Computed values

zirconium sulfide (Zr5S7) (space group #2) | r2SCAN | shear modulus: 57 GPa | Young's modulus: 140 GPa
yttrium vanadium oxide (Y2V2O7) (space group #2) | r²SCAN+U | shear modulus: 40 GPa | Young's modulus: 107 GPa
titanium tin oxide (TiSn7O16) (space group #71) | r2SCAN | shear modulus: 100 GPa | Young's modulus: 259 GPa
intermetallic Mn2Fe (space group #139) | r2SCAN | shear modulus: 40 GPa | Young's modulus: 106 GPa